Computed values

We ran DFT-r2SCAN on the (001) facet of theta-aluminum oxide (space group C2/m) (22.0 Å film) and found that its surface energy per unit area is 1.73 J/m². In the lab, Al2O3 (phase not stated) shows a mean surface energy of 0.9 J/m².
When the (001) facet of rock-salt rubidium chloride (space group Fm-3m) (6.5 Å film) is calculated with PBE+D3(BJ) (remark: doubtful: it includes the strain energy of another functional's geometry), the surface energy per unit area is 0.19 J/m².